Simulation summary

| compound | symmetry | case | method | remark | result |
|---|---|---|---|---|---|
| alpha-Al2O3 | R-3c, no. 167 | carbon dopant on an oxygen site | r²SCAN with HSE06 band edges | a charge may not be stable; an unsure finite-size correction; the carriers may be the host's own; the host's gap may be too narrow | (5+/6+) defect level above the top of the valence band 0.07 eV; (5+/6+) defect level below the bottom of the conduction band 8.04 eV |
| gas-phase ligand exchange GaF3 + Si(CH3)3(N(CH3)2) → Ga(N(CH3)2)F2 + SiF(CH3)3 | - | - | ωB97X-D3(BJ) | - | d(Ga-F) for the reacting bond of reactant 1 1.73 Å; Mayer bond order of the first reactant's reacting gallium–fluorine bond 1.06; atomic charge of Ga in the first reactant from Hirshfeld population analysis 0.83 e; bond distance d(Si–N) (reactant 2, reacting bond) 1.74 Å; Si-N Mayer BO (reacting bond, reactant 2) 1.07; q_Hirshfeld(Si) in reactant 2 0.41 e |
| Ge adatom on Ni(111) | - | - | RPBE | not checked against measurements | Ead, free-atom reference (negative for exothermic adsorption) -4.085 eV |
| SiH3 on Si-terminated tetragonal WSi2(112) with 18.5 preadsorbed W atoms per nm² | - | supercell area of 1.24 nm² | rev-vdW-DF2 | an adsorbed state may be short-lived; the layer is metastable | shortest Si-W distance (adsorbate Si, surface W) 2.44 Å; shortest H-W distance (adsorbate H, surface W) 1.88 Å; maximum Si-H bond length within the adsorbate 1.72 Å |
| gaseous S(NMe2)2 | - | name: bis(dimethylamido)sulfur | ωB97X-D3(BJ) | - | sulfur–nitrogen distance (centre to ligand) 1.670 Å; N–S–N angle 111 ° |
| otherwise clean InAs(111)B-2×2 | - | reaction CH3* → CH3(g) (desorption of a radical) at a surface As adatom, one As neighbor left uncapped, A_cell = 1.92 nm² | RPBE//r²SCAN+rVV10 | not checked against measurements | energy change on desorption 0.74 eV |
| dissociation of adsorbed cyclo[CH(SiI3)CHCHCHCH] into adsorbed Cp and SiI3 on the Si-terminated C49-TiSi2(021) surface (lattice parameters a < c < b) | - | - | optB88-vdW//rev-vdW-DF2 | not checked against measurements; the surface itself rearranges; an adsorbate has partly split | energy change of the surface reaction, each species adsorbed on its own -0.58 eV |
| Na single atom on free-standing 1L 1H-MoS2 with an opposite-face S divacancy at minimum separation, at 6% biaxial tensile strain | - | as-landed position, N_sheet = 79 with PBC | r²SCAN+rVV10 | - | E_HOMO vs. vacuum level on the side with the atom -5.33 eV; lowest unoccupied molecular orbital (LUMO) energy with respect to the vacuum on the atom's side of the sheet -4.86 eV |
| amorphous In-Ga-Zn oxide (In:Ga:Zn = 1:3:2) | - | O atom (bonded to 1 Ga and 2 Zn; to 1 Ga and 3 Zn without the defect; 2.96 Å from the defect) at an O vacancy holding one H (charge +1; as H on metal; the missing O was bonded to 1 Ga and 3 Zn; nearest metals Zn at 1.9 Å, Zn at 1.9 Å, Ga at 2.4 Å, Zn at 3.0 Å and Ga at 3.4 Å) | LAK on r²SCAN geometries | such values missed their lab check; a learned potential made the glass | ¹⁷O quadrupolar coupling constant C_Q 4.09 MHz |
| Ni2Al3 | P-3m1, no. 164 | vacancy-mediated migration of calcium, substituting for Ni, as a complex with a vacant Ni site | optB86b-vdW on r²SCAN geometries | the same calculation in r2SCAN missed its lab check; an upper bound | activation energy for diffusion with a frozen-in vacancy concentration 0.81 eV |
| attack of HF2⁻, accompanied by NH4⁺, that cleaves the Ga–N bond of Ga(OH)2(H2O)-NHGa(OH)2(H2O) (a molecular model of GaN) in water | - | alternative to the lowest reaction path found, bond from metal to entering group formed first, 3 extra explicit waters, c(etchant) = 1 mol/L, etchant fragments already together | LC-ωPBE-D3(BJ)/SMD//B3LYP-D4 | this method missed its lab check; the metal has fewer neighbors than in many solids, so may react far more easily than its film; the metal may hold too few waters; ωB97M-V's barriers on metals are below measured ones; forms with a further bridge, which can be much lower, were left out | effective activation Gibbs energy at 25 °C (maximum rise above the lowest preceding minimum, reactants included) 73.7 kJ mol⁻¹ |
| hexagonal La2O3 | P-3m1, no. 164 | defect pair of a nitrogen dopant on an oxygen site and interstitial hydrogen, charge -1, spin 1/2, on the O site with 6 La at a mean 2.73 Å, about C3v symmetry, nucleus: La with 7 O at 2.33 to 2.75 Å, 5.87 Å from the atom with the most spin, mean of 3 alike | HSE06 hybrid DFT | hardly checked against measurements for such a metal; this charge is never the stable one; the orbital term is left out, and may be large; the isotropic part lacks core polarization | ¹³⁹La Fermi contact hyperfine coupling 12.3 MHz; b(¹³⁹La) (A∥ = a_iso + 2b) -0.25 MHz |
| a Si vacancy near the interface of HfO2 on Si(001) | - | 3.0 Å into the Si from interface 2, the lower (001) face of Si against HfO2, at a site bonded to 4 Si, Fermi level at the VBM of Si, against Si | r2SCAN meta-GGA | one site in one model; not converged with the cell's size; not checked against measurements | ΔEf, charge state +2 3.90 eV |
| wurtzite CdS, space group P6₃mc (No. 186), doped with Br at 1.39% of the S sites (2.8×10^20 cm^-3) | - | neutral dopant in a periodic supercell, lattice parameters fixed at undoped r2SCAN+rVV10 values, 3m site symmetry | r2SCAN meta-GGA | not checked against measurements | average Br nearest-neighbor distance 2.844 Å; shortest Br nearest-neighbor distance 2.837 Å; max. Br NN distance 2.864 Å; off-site displacement of the bromine atom 0.01 Å; average nearest-neighbor distance of the replaced atom in the undoped crystal 2.534 Å |
| CH3CH(CH3)OH* → CH3CH(CH3)O* + H* on Ru(0001) precovered with 1.3 hfac nm⁻² | - | 1.59 nm² cell, hfac: hexafluoroacetylacetonate | harmonic transition-state theory on r²SCAN+rVV10//rev-vdW-DF2 | the same calculation in rev-vdW-DF2 missed its lab check on clean surfaces' barriers; the barrier may be too high, as the path starts above the reactants' lowest state; may be too fast, as any rise to the separated fragments isn't counted | log10 of the forward rate coefficient in s⁻¹ at 200 °C 4.3; log10 of the forward rate coefficient in s⁻¹ at 300 °C 5.8; log10 of the forward rate coefficient in s⁻¹ at 400 °C 7.0 |
| a-In-Ga-O (cation ratio In:Ga = 1:5) | - | O atom (bonded to 3 Ga; 2.44 Å from the defect) at interstitial H (charge -1; as a hydroxyl; nearest metals Ga at 2.4 Å, Ga at 2.5 Å, In at 2.6 Å, Ga at 3.0 Å and Ga at 3.1 Å) | HSE06 on r²SCAN geometries | such values missed their lab check; a learned potential made the glass; metals trap two of the electrons, and in HSE06 such forms are almost never as stable as charge +1 | ¹⁷O quadrupolar coupling constant C_Q 6.48 MHz |